* amorphous HfO2 on amorphous SiO2, added O atom (bonded to 1 O at 1.45 Å and 1 Si at 1.67 Å with an angle of 106°; 2.2 Å into the amorphous SiO2 from the interface) at interstitial O (charge 0; 2.2 Å into the amorphous SiO2 from the interface) in a stack: HSE06 ΔSCF (remark: atoms' shifts narrowly missed their lab check; one small model of the interface; includes this model's interface dipole) core-level O 1s binding-energy shift (relative to the mean line inside the amorphous HfO2 without the defect) 3.17 eV
* Si (silicon), Se_Si-Pt_Si complex, charge 0, spin 1, about C3v symmetry, nucleus: Si with 4 Si at 2.35 to 2.36 Å, 6.0 Å from the atom with the most spin, mean of 3 alike: PBEsol on HSE06 geometries (remark: the ground state is unsure; a mean over unlike nuclei or directions; not a gapped ground state in this method; sensitive to the k-mesh) net spin on the atom (in its Voronoi cell) 0.008 electrons
* gaseous nacnac, name: the neutral radical of the N,N'-dimethyl-2,4-pentanediiminato ligand: G0W0@ωB97X-D3(BJ)//ωB97X-D3(BJ) (remark: not checked against measurements) binding energy of occupied level 13 (counted from the highest, with levels of like energy grouped) 14.1 eV, binding energy of occupied level 14 (counted from the highest, with levels of like energy grouped) 14.5 eV, binding energy of occupied level 15 (counted from the highest, with levels of like energy grouped) 15.0 eV, binding energy of occupied level 16 (counted from the highest, with levels of like energy grouped) 15.0 eV, binding energy of occupied level 17 (counted from the highest, with levels of like energy grouped) 15.5 eV, binding energy of occupied level 18 (counted from the highest, with levels of like energy grouped) 15.9 eV
* rutile TiO2 (space group P42/mnm), Pd on Ti's site, charge -2, spin 1, about D2h symmetry, nucleus: Ti with 6 O at 1.86 to 2.01 Å, 2.93 Å from the atom with the most spin, mean of 2 alike: hybrid DFT (HSE06) (remark: hardly checked against measurements for such a metal; much of the isotropic part may be the PAW potential's error; the orbital term is left out, and may be large) principal ⁴⁷Ti hyperfine value (smallest in size) 0.29 MHz, principal ⁴⁷Ti hyperfine value (middle in size) 0.47 MHz, principal ⁴⁷Ti hyperfine value (largest in size) 0.76 MHz, core-polarization part of the isotropic ⁴⁷Ti hyperfine coupling -0.06 MHz
* Ti2N (dititanium nitride) (space group P4_2/mnm), vacancy-mediated In diffusion, Ti-site species + V_Ti pair, chemical-potential range cut off by elemental precipitation or spontaneous vacancies, stability against other compounds not imposed: PBEsol on r2SCAN geometries (remark: the same calculation in r2SCAN missed its lab check; diffusion in real samples may be far faster) activation energy of diffusion with equilibrium vacancies (Ti-rich) 5.44 eV, activation energy of diffusion with equilibrium vacancies (N-rich) 3.23 eV
* corundum (aluminium oxide), point defect Ta_Al, charge -3, spin 1/2, about C1 symmetry, nucleus: Al with 3 O at 1.83 to 1.93 Å, 2.54 Å from the atom with the most spin: r2SCAN on HSE06 geometries (remark: this charge is never the stable one; the isotropic part lacks core polarization) isotropic ²⁷Al hyperfine coupling a -27.4 MHz, axial ²⁷Al hyperfine coupling b (A∥ = a + 2b) 4.61 MHz
* a free-standing (101) film of 12 cation layers cut from polar orthorhombic (Pca21) HfO2, polar axis c, bare: r2SCAN+rVV10 (remark: not checked against measurements; includes the effect of the field from its faces' net charge; it may have no barrier to the lower form; only metastable) energy above the lowest structure found for this film 79 meV per cation
* C_i near the SiO2/4H-SiC(0001) and (000-1) interfaces (structure model 3), 0.6 Å into amorphous SiO2 from interface 2, C face (000-1) of 4H-SiC against SiO2, bonded to 1 C + 1 O at charge +2 and to 1 C + 1 H + 1 O + 1 Si at charge -2: DFT (r2SCAN) (remark: one site in one model; includes a wider rearrangement of the stack; a charge may be bound only by the small cell; the same calculation in HSE06 missed its lab check) effective correlation energy U (charge 0) 3.02 eV
* amorphous indium-gallium oxide (1:5 In:Ga), In atom (bonded to 6 O; 3.74 Å from the defect) at an O vacancy holding two H (charge 0; as two H on metals; the missing O was bonded to 1 In and 2 Ga; nearest metals Ga at 2.0 Å, In at 2.0 Å, Ga at 2.4 Å, Ga at 3.0 Å and Ga at 3.2 Å): DFT (r2SCAN) (remark: such values missed their lab check, which had only other elements; a learned potential made the glass; the sign means little, as η is near 1) quadrupole coupling C_Q of ¹¹⁵In 225 MHz, field-gradient asymmetry η 0.95
* gaseous MnCp(N2), name: (cyclopentadienyl)(dinitrogen)manganese: ωB97M-V//ωB97X-D3(BJ) (remark: not checked against measurements; a ground state's spin is unsure) adiabatic electron affinity (the anion is in loosely held pieces) 0.99 eV
* elementary step Rh(cyclo[CCHCHCHCH])(CO)2(ads) → Rh(CO)2(ads) + cyclo[CCHCHCHCH](ads) on the Rh(211) surface: harmonic transition-state theory on rev-vdW-DF2 (remark: this method missed its lab check on barriers; an adsorbate's ring lies on the surface, and has nearly left its metal; the saddle has no imaginary mode on a rigid slab; the barrier may be too low, as DFT didn't follow the whole path) log10 of the forward rate constant in s⁻¹ (200 °C) 4.7, log10 of the forward rate constant in s⁻¹ (300 °C) 6.1, log10 of the forward rate constant in s⁻¹ (400 °C) 7.1
* Si2N2O (disilicon dinitride oxide) (space group Cmc2_1), sinoite-type structure with c < b < a, uniaxial tensile loading along [010], all other stress components relaxed to zero: DFT (r2SCAN) transverse strain (perpendicular to the load and to [100], at 15% tensile strain) -2.6 %, transverse strain (perpendicular to the load and to [100], at 17.5% tensile strain) -3.3 %, transverse strain (perpendicular to the load and to [100], at 20% tensile strain) -4.0 %, transverse strain (perpendicular to the load and to [100], at 22.5% tensile strain) -4.7 %, transverse strain (perpendicular to the load and to [100], at 25% tensile strain) -5.4 %, transverse strain (perpendicular to the load and to [100], at 27.5% tensile strain) -6.2 %
* β-Si3N4 (space group P63/m), Hf on Si's site next to P on Si's site, charge 0, spin 1/2, about C1 symmetry, nucleus: Si with 4 N at 1.72 to 1.78 Å, 2.88 Å from the atom with the most spin: r2SCAN on HSE06 geometries (remark: this charge is never the stable one; the isotropic part lacks core polarization) isotropic ²⁹Si hyperfine coupling a -14.9 MHz, axial ²⁹Si hyperfine coupling b (A∥ = a + 2b) -10.8 MHz
* Pd2Al3 (space group P-3m1): RPBE on rescaled r2SCAN geometries (remark: not checked against measurements) bulk ballistic conductance per area at 300 K (along [10-10]) 0.560 ×10¹⁵ S/m²
* amorphous indium-zinc oxide (1:2 In:Zn), O atom (bonded to 2 In and 2 Zn; 2.97 Å from the defect) at an O vacancy (charge +2; the missing O was bonded to 2 In and 2 Zn; nearest metals Zn at 2.1 Å, Zn at 2.3 Å, In at 2.4 Å, In at 2.4 Å and Zn at 2.8 Å): HSE06 on r2SCAN geometries (remark: such values missed their lab check; a learned potential made the glass; includes a lasting rearrangement of the glass) quadrupole coupling C_Q of ¹⁷O -2.33 MHz
* a-InGaZnO4 with OH coverage of 6.9 nm⁻², surface Ga atom (bonded to 3 O, and to N of the adsorbate; 1.0 Å below the adsorbate-free surface's top heavy atom) beside the adsorbed product of the step O-H* + O-Zr(NMe2)3* → (O)2Zr(NMe2)2* + HNMe2 (earlier: Zr(NMe2)4 binds at O-H and loses NMe2 as HNMe2), surface concentration Γ = 0.86 nm⁻²: PBEsol ΔSCF on r2SCAN+rVV10 geometries (remark: its lab check passed, but had no case like this; one small patch, and a learned potential made the glass; the surface is metastable, as it has a lower form; its calibration, in a metal, may not carry over; the product may have lower forms) core-level Ga 2p3/2 binding energy (from the vacuum level of the adsorbate-free surface, calibrated to one measured line) 1121.89 eV
* Ir(cod)Cp adsorbed on Ir(100), cod: 1,5-cyclooctadiene: optB88-vdW//rev-vdW-DF2 (remark: the same calculation in rev-vdW-DF2 missed its lab check on binding energies) harmonic free energy of adsorption at 10 Pa (200 °C) -0.38 eV, harmonic free energy of adsorption at 10 Pa (300 °C) -0.10 eV, harmonic free energy of adsorption at 10 Pa (400 °C) 0.17 eV
* amorphous GeSe2, one CH4 molecule, at one cell's bottleneck, centred 1.84 Å from the nearest atom of the undisturbed glass, closest contact H to Se 2.52 Å: r2SCAN on r2SCAN+rVV10 geometries (remark: not checked against measurements; a learned potential made the glass; the gas only turns or shifts at the saddle; the barrier is only a lower bound for its path; a lower path may be missing) barrier to permeation (highest point of the easiest path through the glass, relative to the free gas) 1.28 eV
* the reaction SiHCl3* → SiHCl2* + Cl* on Si-terminated C54-TiSi2(111) precovered with 5.9 I per nm², 1.36 nm² cell: r2SCAN+rVV10//rev-vdW-DF2 (remark: the same calculation in rev-vdW-DF2 missed its lab check on clean surfaces' barriers; the layer has a lower arrangement that the search missed; the surface itself rearranges; only an estimate, as no saddle converged) activation barrier from the adsorbed reactant 1.88 eV, energy of the transition state relative to the gas-phase reactant 1.53 eV
* ordered Hf0.5Zr0.5O2 (space group Pc), H_i-Y_Zr complex, overall spin moment 1 μB when the defect charge is +1, 0 μB when it is 0, metastable arrangement when it is 0: HISS + one-dimensional multiphonon theory with HSE06 coupling (remark: the same atoms are lower as another defect; the carrier changes its orbital on the way; the host also self-traps holes; from an extrapolated curve; near or past the s-wave limit, so it only shows fast capture; such values missed their lab check badly, and real capture can be far faster) direct multiphonon capture cross-section at 300 K (hole capture at charge 0) 2e-14 cm²
* hydroxylated α-cristobalite SiO2(101) (single silanols, 4.9 OH/nm²), band of the O-H stretch of weakly hydrogen-bonded OH bonded to Hf and Si (one mode per cell) at the reacting site after the step O-HfCl3* + iPrOH → O-HfCl2(OiPr)* + HCl (earlier: HfCl4 binds at O-H and loses Cl as HCl), lateral cell size 1.6 nm²: r2SCAN+rVV10 (remark: such values missed their lab check in r2SCAN+rVV10; the product may have lower forms) harmonic wavenumber 3591 cm-1, harmonic wavenumber with D in place of H 2615 cm-1
* monoclinic (P21/c) HfO2 with Y on 9.38% of the cation sites and V on 9.38% of the cation sites, stress-free, one quasi-random Hf26Y3V3O64 cell: DFT (LDA) (remark: not checked against measurements) shortest edge of the pseudocubic cell 5.045 Å, middle edge of the pseudocubic cell 5.117 Å, longest edge of the pseudocubic cell 5.254 Å
* bare tetragonal SrTiO3(001), SrO-ended, ordered monolayer of the phosphonic acid C8H19O3P (R-PO(OH)2 → RPO3H* + H*, R = octyl, H* on a surface anion): rev-vdW-DF2 (remark: this kind of calculation missed its lab check; at one density or more, protons moved, so the layer isn't quite the equation's product; at one density or more, includes a rearrangement of the surface) packing density with the lowest energy per molecule (out of 2.2, 3.3 and 4.95) 2.20 molecules/nm²
* ordered Mg0.125Zn0.875Se (space group F-43m), point defect Er_Zn, chemically ordered alloy, 4b site, 4 Se neighbors, mean bond length 2.47 Å: r2SCAN with HSE06 band edges (remark: this method missed its lab check) highest stable charge 1 e, lowest stable charge 0.00 e
* the second transition state in the aqueous cleavage of the Si-O bond of Si(CH2CH2CF3)(OH)2-OSiH3 (a cluster model of a low-k film or a silane's monolayer) by HF2⁻, 3 further explicit waters, etchant at 1 mol/L, associative path; at this point: Si-O breaks and H transfer: ωB97M-V/SMD//B3LYP-D4 Si-O Wiberg bond order (bond to the leaving group) 0.39, intrinsic atomic orbital charge on the central Si 1.82 e, intrinsic atomic orbital charge on the leaving O -0.93 e
* m-zirconium oxide, Nb_Zr-La_Zr complex, charge 0, atom: Nb with 7 O at 1.88 to 2.26 Å, part of the defect: r2SCAN ΔSCF (remark: such values missed their lab check, which had only other elements) core-level Nb 3d binding-energy shift (relative to Nb on Zr's site at charge +1) -0.29 eV, initial-state part of the Nb 3d shift (relative to Nb on Zr's site at charge +1) -0.32 eV, final-state (screening) part of the Nb 3d shift (relative to Nb on Zr's site at charge +1) 0.03 eV
* interstitial hydrogen in amorphous indium germanium oxide (In:Ge = 5:1), N = 155 atoms, sample 3: HISS + transition-state theory with r2SCAN prefactors (remark: a learned potential made the glass; the activation energy is too high, to judge by measurements on In-Ga-Zn oxides) log10 of the defect's diffusivity in cm²/s (charge +1, at 100 °C) -18.3, log10 of the defect's diffusivity in cm²/s (charge +1, at 200 °C) -14.7, log10 of the defect's diffusivity in cm²/s (charge +1, at 300 °C) -12.4, log10 of the defect's diffusivity in cm²/s (charge +1, at 400 °C) -10.7
* aqueous conversion of [TiO(C2H3O2)2(OH)2]²⁻ (distorted octahedral, singlet, ligand bound by 3 carboxyl O) to [TiO(C2H3O2)2(OH)2]²⁻ (square pyramidal, singlet, ligand bound by 2 carboxyl O), ligand, in any protonation state: acetate: PBE0-D3(BJ)/SMD//B3LYP-D4 with no outer waters (remark: not checked against measurements) standard Gibbs energy change at 25 °C 2.8 kJ/mol
* the reaction SiCl2N(CH3)2* → N(CH3)2* + SiCl2* on Ni/Si-terminated NiSi(010) (axes b < a < c): optB88-vdW//rev-vdW-DF2 (remark: not checked against measurements) reaction energy (each species adsorbed separately) -0.28 eV
* Ge (germanium), Si_Ge-N_Ge complex, at the measured lattice, charge 0, spin 1/2, about Cs symmetry, nucleus: N with 1 Si at 1.80 Å and 2 Ge at 1.99 to 2.00 Å, part of the defect, 3.02 Å from the atom with the most spin: PBEsol on HSE06 geometries isotropic ¹⁴N hyperfine coupling a 40.2 MHz, axial ¹⁴N hyperfine coupling b (A∥ = a + 2b) 1.83 MHz, quadrupole coupling eQVzz/h of ¹⁴N -3.22 MHz, net spin on the atom (in its Voronoi cell) 0.069 electrons
* bare Si0.5Ge0.5(100), with buckled dimers (p(2×2)), surface Si atom (bonded to 3 Ge, and to O of the adsorbate; 0.5 Å below the adsorbate-free surface's top heavy atom) beside intact adsorbed MoO2Cl2, coverage 0.82 per nm²: r2SCAN+rVV10 (remark: one random arrangement of the alloy; at best metastable, as a reacted form is lower) shortest bond length Si-Ge 2.41 Å, longest bond length Si-Ge 2.50 Å, bond length Si-O (to the adsorbate) 1.73 Å
* reaction of Ti(NH2)2F2 with NH3 to form Ti(NH2)3F and HF in the gas phase: ωB97M-V//ωB97X-D3(BJ) (remark: this method missed its lab check on transition metals' reaction enthalpies) reaction enthalpy at 298 K 104.0 kJ/mol, Gibbs energy of reaction at 100 °C and 1 bar 108.3 kJ/mol, Gibbs energy of reaction at 200 °C and 1 bar 108.9 kJ/mol, Gibbs energy of reaction at 300 °C and 1 bar 109.2 kJ/mol, Gibbs energy of reaction at 400 °C and 1 bar 109.3 kJ/mol